Computed values

1. cubic Na4FeI6F (space group F-43m): r2SCAN+U+rVV10 avg. Bader charge (Na) 0.87 e, avg. Bader charge (Fe) 1.24 e, avg. Bader charge (I) -0.63 e, avg. Bader charge (F) -0.91 e
2. monoclinic CsCePdS3 (space group P2_1/m): r2SCAN+rVV10 avg. Bader charge (Cs) 0.81 e, avg. Bader charge (Ce) 1.92 e, avg. Bader charge (Pd) 0.18 e, avg. Bader charge (S) -0.97 e
3. CsCl-type CoGa: r2SCAN avg. Bader charge (Co) -0.33 e, avg. Bader charge (Ga) 0.33 e
4. Cu3CrF8 (space group C2): r2SCAN+U avg. Bader charge (Cu) 1.24 e, avg. Bader charge (Cr) 2.04 e, avg. Bader charge (F) -0.72 e